{"formula": "reaction of H2O2 with GeF(OH)2(SiH3) in water to give H2O and GeF(OH)2(OSiH3)", "case": "in pure water, 1 M undissociated molecules, continuum solvation only", "xc": "PBE0-D3(BJ)/SMD//B3LYP-D4", "remark": "checked against only a few measurements", "reaction Gibbs energy ΔrG at 25 °C [kJ/mol]": -412.2}
{"formula": "beta-Si3N4", "sg": "P6_3/m, no. 176", "case": "Fe_i, charge +2, spin 2, about Ci symmetry, nucleus: Si with 4 N at 1.70 to 1.77 Å, 2.83 Å from the atom with the most spin, mean of 2 alike, the lower in isotropic coupling's size of 2 such", "xc": "r2SCAN on HSE06 geometries", "remark": "the isotropic part lacks core polarization", "isotropic part of the ²⁹Si hyperfine tensor [MHz]": 0.34, "b(²⁹Si) (A∥ = a + 2b) [MHz]": -0.63}
{"formula": "hydrogen interstitial defect in a-In-Zn-O, In/Zn = 5/1", "case": "average over sites", "xc": "HSE06 (relaxed in HSE06)", "remark": "a learned potential made the glass; not checked against measurements", "lowest barrier for a single proton hop to another O in the +1 charge state [eV]": 0.68}
{"formula": "rutile TiO2 with 2 Al for Ti and 1 O vacancy in 16 formula units", "case": "lowest arrangement found, (100) film at +1% biaxial strain, space group P1, the ideal rutile cell's axes", "xc": "PBEsol on r2SCAN+rVV10 geometries", "remark": "this method missed its lab check; the rutile cell can't hold a distortion that may lower it", "high-frequency dielectric constant along a": 6.17, "high-frequency dielectric constant along b": 6.31, "optical-frequency dielectric constant for E ∥ c": 7.62}
{"formula": "hexafluoroacetylacetone (enol) adsorbed on bare rutile TiO2(110)", "case": "coverage 0.87 per nm², reacted: split into C5HO2F6 (on Ti) and H (on O), 1 O-H bond opened", "xc": "ωB97M-V//r2SCAN+rVV10", "remark": "not checked against measurements; depends on the slab's thickness; other products may be lower", "reactive adsorption energy E_ads vs. gas-phase adsorbate (more negative = stronger binding) [eV]": -2.37}
{"formula": "CH3CF2⁺ formation from gas-phase CH3CHF2 (e⁻ + CH3CHF2 → CH3CF2⁺ + H + 2e⁻)", "case": "parent molecule: 1,1-difluoroethane", "xc": "PBE0-D3(BJ)//ωB97X-D3(BJ)", "thermochemical threshold Eth(0 K) [eV]": 11.84}
{"formula": "amorphous InGaO_x (In/Ga = 1/1)", "case": "O atom (bonded to 3 In; 3.97 Å from the defect) at interstitial H (charge +1; as a hydroxyl; nearest metals In at 2.7 Å, In at 2.7 Å, In at 2.7 Å, Ga at 3.0 Å and In at 3.3 Å)", "xc": "LAK on r2SCAN geometries", "remark": "such values missed their lab check; a learned potential made the glass", "¹⁷O quadrupolar coupling constant C_Q [MHz]": 4.42}
{"formula": "gaseous Sn(allyl)Me3⁻", "case": "doublet, anion of: (allyl)trimethyltin", "xc": "ωB97X-D3(BJ)", "remark": "the ion is at best metastable", "vibrational zero-point energy [eV]": 4.738}
{"formula": "H2S adsorbed on Ge(100)-(2×1), with one Cl on each dimer atom", "case": "coverage 0.78 per nm², intact", "xc": "RPA+rSE@PBEsol//r2SCAN+rVV10", "remark": "not checked against measurements", "electronic adsorption energy ΔE_ads, exothermic negative [eV]": -0.18}
{"formula": "shorted capacitor of wurtzite Al0.67Sc0.33N (0001) on Ti-ended TiN(111) and under Al(111)", "case": "8 cation planes thick, ordered alloy with zigzag chains of the rarer cation, rock-salt TiN and fcc Al strained to fit the film, abrupt single-domain model, polarized toward the top interface, at the interface that the polarization points toward", "xc": "r2SCAN+rVV10", "remark": "not checked against measurements; the bottom electrode is strained by up to 5.6%", "areal density of Al(film)–Al(electrode) contacts [per nm²]": 3.6, "shortest interatomic distance between aluminum in the film and aluminum in the electrode [angstrom]": 2.73, "avg. film-to-electrode Al–Al contact length [angstrom]": 2.73, "surface density of contacts between the film's Sc and the electrode's Al [per nm²]": 10.9, "shortest contact distance between film Sc and electrode Al atoms [angstrom]": 3.08, "average length of interfacial contacts between Sc atoms of the film and Al atoms of the electrode [angstrom]": 3.10}
{"formula": "Si(100)-(2×1) slab with one OH at the same end of every dimer in a row and one H at the opposite end", "case": "surface O atom (bonded to Si, and to Hf of the adsorbate; level with the adsorbate-free surface's top heavy atom) beside the adsorbed product of the step O-H* + Hf(NEtMe)4 → O-Hf(NEtMe)3* + HNEtMe, surface coverage 0.85 nm⁻²", "xc": "PBEsol ΔSCF on r2SCAN+rVV10 geometries", "remark": "its lab check passed, but had no case like this; the product may have lower forms", "O 1s XPS binding energy referred to the vacuum level of the surface before adsorption and calibrated to a single measured peak [eV]": 535.24}
{"formula": "gas-phase ion-pair formation e⁻ + MoO2Cl(OtBu) → MoO2Cl⁻ + OtBu⁺ (rearranged) + e⁻", "xc": "PBE0-D3(BJ)//ωB97X-D3(BJ)", "remark": "not checked against measurements; a ground state's spin is unsure", "thermochemical threshold Eth(0 K) [eV]": 7.71}
{"formula": "single Ni adatom on a freestanding 1T-HfSe2 monolayer", "xc": "r2SCAN+rVV10", "charge state with the lowest formation energy at midgap EF [e]": 0.00}
{"formula": "SrPdGa3", "sg": "Cmcm, no. 63", "case": "r²SCAN meta-GGA geometry, axes labelled b, a, c from longest to shortest", "xc": "r2SCAN", "G/A (ballistic) across (111) [×10¹⁵ S/m²]": 0.369}
{"formula": "unsupported (001) nanosheet comprising 6 cationic layers of orthorhombic Pca21-Hf0.5Zr0.5O2", "case": "polarization along the c axis, alternating Hf/Zr layers, per 26 Å² surface cell: 2 adsorbed H2O per side, 1 H⁺ moved from the positive to the negative side", "xc": "r2SCAN+rVV10", "remark": "the same calculation in HSE06 missed its lab check; sensitive to the arrangement of H; the k-mesh can miss a band edge", "ionisation energy I from bulk Ev at the surface with positive bound charge [eV]": 6.02, "ionization energy (IE) from the bulk VBM at the face with negative polarization charge [eV]": 5.48}
{"formula": "amorphous In-Ga oxide (In:Ga = 3:1)", "case": "O atom (bonded to 2 In and 1 Ga; 3.64 Å from the defect) at an O vacancy holding two H (charge 0; as two H on metals; the missing O was bonded to 3 In; nearest metals In at 1.9 Å, In at 2.1 Å, In at 2.1 Å, In at 3.7 Å and In at 3.7 Å)", "xc": "r2SCAN", "remark": "such values missed their lab check; a learned potential made the glass", "¹⁷O quadrupolar coupling constant C_Q [MHz]": 5.20, "asymmetry parameter η of the electric field gradient tensor": 0.55}
{"formula": "NiAl", "sg": "Pm-3m", "case": "S trapped at a vacancy of Al", "xc": "PBEsol on rescaled r2SCAN geometries", "remark": "not checked against measurements; the lone vacancy reconstructs, with one Ni atom moved from its own site to a site of Al", "common logarithm of the vacancy content per matrix atom that puts half of the S in S–vacancy complexes at 100 °C": -51.1, "common logarithm of the vacancy content per matrix atom that puts half of the S in S–vacancy complexes at 400 °C": -28.4, "common logarithm of the vacancy content per matrix atom that puts half of the S in S–vacancy complexes at 800 °C": -17.9}
{"formula": "Σ5 (001) twist grain boundary in diamond-cubic C", "xc": "r2SCAN", "remark": "not checked against measurements", "work of separation W_sep to relaxed, clean crystal surfaces [J/m²]": 12.91, "ideal work of cleavage of the bulk crystal on the GB planes [J/m²]": 17.80}
{"formula": "initially bare Cu(111), after adsorbing 4.6 N per nm²", "case": "reaction 1/2 N2(g) → N(surface), 0.66 nm² cell", "xc": "rev-vdW-DF2//r2SCAN+rVV10", "remark": "r2SCAN+rVV10 missed its lab check; a rebuilt layer, which a real surface needn't reach", "mean ΔE_rxn from zero up to this coverage [eV]": 1.14, "mean energy of reaction for raising the coverage from 1.5 per nm² to this value [eV]": 1.01}
{"formula": "the gas-phase reaction Al(CH3)3 + HOSiH2OSiH2OH → Al(OSiH2OSiH2OH)(CH3)2 + CH4", "case": "path: proton relay through the neighboring OH; second reactant: a molecular model of a pair of neighbouring silanols; surface modeled: silica", "xc": "ωB97M-V//ωB97X-D3(BJ)", "transmission coefficient κ (Eckart tunneling, highest TS, 100 °C)": 1, "transmission coefficient κ (Eckart tunneling, highest TS, 200 °C)": 1, "transmission coefficient κ (Eckart tunneling, highest TS, 300 °C)": 1, "transmission coefficient κ (Eckart tunneling, highest TS, 400 °C)": 1}
{"formula": "gas-phase dissociative ionization e⁻ + SiCl3(OiPr) → SiCl3⁺ + OiPr + 2 e⁻", "xc": "PBE0-D3(BJ)//ωB97X-D3(BJ)", "remark": "not checked against measurements", "thermochemical threshold Eth(0 K) [eV]": 12.78}
{"formula": "wurtzite-structure AlN with 41.7% of its cation sites occupied by Sc", "case": "(0001) layer biaxially strained by +3%, one Al28Sc20N48 quasirandom cell, no configurational averaging", "xc": "r2SCAN", "remark": "not checked against measurements", "lattice parameter a [angstrom]": 3.406, "lattice constant c [angstrom]": 4.728}
{"formula": "gas-phase dissociative ionization e⁻ + PH2(OMe) → PH(OMe) + H⁺ + 2 e⁻", "xc": "ωB97M-V//ωB97X-D3(BJ)", "remark": "not checked against measurements", "thermochemical threshold Eth(0 K) [eV]": 16.76}
{"formula": "amorphous In-Ga-Zn-O (In:Ga:Zn = 1:3:6)", "case": "O atom (neighbours Ga at 1.86 Å (which has 4 O), Zn at 1.96 Å (4 O), In at 2.15 Å (6 O); 2.49 Å from the defect) at an O vacancy (charge +2; the missing O was bonded to 1 Ga and 3 Zn; nearest metals Zn at 2.1 Å, Ga at 2.3 Å, Zn at 2.5 Å, Zn at 2.6 Å and Zn at 3.1 Å), 1 eV broadening, energies calibrated against the measured ZnO peak", "xc": "r2SCAN with half a core hole", "remark": "such values missed their lab check; a learned potential made the glass; includes a lasting rearrangement of the glass", "O K-edge absorption onset at a cross section of 0.25 Mb [eV]": 531.58, "center of mass of the O K-edge XAS spectrum between 528 and 548 eV [eV]": 538.81, "photon energy of the 1st of 2 absorption maxima at the oxygen K edge [eV]": 537.2, "O K-edge absorption peak energy (2nd of 2 peaks) [eV]": 545.5}
{"formula": "amorphous In-Ga-Zn oxide (In:Ga:Zn = 3:1:2)", "case": "O atom (bonded to 1 Ga and 2 Zn; 3.09 Å from the defect) at an O vacancy holding one H (charge +1; as H on metal; the missing O was bonded to 2 In, 1 Ga and 1 Zn; nearest metals Zn at 2.0 Å, In at 2.1 Å, Ga at 2.3 Å, In at 2.5 Å and Zn at 3.2 Å)", "xc": "LAK on r2SCAN geometries", "remark": "such values missed their lab check; a learned potential made the glass", "¹⁷O quadrupolar coupling constant C_Q [MHz]": 4.70}
{"formula": "Sr2Rh", "sg": "Fm-3m, no. 225", "xc": "r2SCAN", "remark": "the lattice has imaginary phonons at 295 K in one or more functionals", "lattice parameter a [angstrom]": 7.287}
{"formula": "InGaZnO4 (amorphous, low density, 5.24 g/cm³)", "case": "O atom (bonded to 1 In, 1 Ga and 1 Zn; 3.31 Å from the defect) at interstitial H (charge -1; as H on metal; nearest metals Zn at 1.6 Å, Zn at 1.8 Å, Zn at 3.3 Å, Ga at 3.4 Å and Ga at 3.7 Å)", "xc": "LAK on r2SCAN geometries", "remark": "such values missed their lab check; a learned potential made the glass; usually not the lowest form at this charge", "¹⁷O quadrupolar coupling constant C_Q [MHz]": 4.32}
{"formula": "WSi2", "sg": "I4/mmm, no. 139", "case": "tungsten atoms randomly occupying silicon lattice sites, defect-to-lattice-site ratio 12.2:100, corresponding to 18% of the silicon positions", "xc": "r2SCAN on PBEsol geometries", "remark": "a cell changed shape, which a film might not allow", "density of states at the Fermi level [states/(eV atom)]": 0.30}
{"formula": "(2×2)-O_fcc/Ir(111) at θ_O = 0.25", "case": "surface Ir atom (bonded to O and 9 Ir, and to S of the adsorbate; 1.1 Å below the adsorbate-free surface's top heavy atom; one of 3 alike) beside reacted COS (split into CO (on Ir) and S (on Ir)), surface coverage 0.98 nm⁻²", "xc": "PBEsol ΔSCF on r2SCAN+rVV10 geometries", "remark": "its lab check passed, but had no case like this; other products may be lower", "Ir 4f7/2 core-electron binding energy (CEBE) from EF on a scale anchored to one measured line [eV]": 60.97, "Ir 4f7/2 relative binding energy (substrate line set to zero) [eV]": 0.16}
{"formula": "amorphous GaZnO_x (Ga/Zn = 1/2)", "case": "Zn atom (bonded to 5 O at 2.07 to 2.39 Å), sample 1, generated by quenching, no defect introduced", "xc": "HSE06 on r2SCAN geometries", "remark": "such values missed their lab check; a learned potential made the glass", "nuclear quadrupole coupling constant C_Q of ⁶⁷Zn [MHz]": 19.9}
{"formula": "oxygen interstitial defect in a-In-Zn-O, In/Zn = 1/3", "case": "at a site where it rests at charge 0 as a peroxide ion, with O bonded to Zn at 1.94 Å, In at 2.17 Å, and O bonded to Zn at 1.98 Å, In at 2.24 Å, In at 2.63 Å", "xc": "HISS", "remark": "a learned potential made the glass; not checked against measurements, and a related check on crystals missed; a single hole may be bound too weakly; one site in one model; includes a lasting rearrangement of the glass", "effective electron–electron correlation energy U [eV]": -1.11}
{"formula": "elementary step *SiHCl3 → *SiHCl2 + *Cl on the Si/Ti-terminated (131) facet of TiSi2 (C54 structure, a < b < c)", "xc": "rev-vdW-DF2", "remark": "not checked against measurements", "reaction energy with each species adsorbed separately [eV]": -2.17}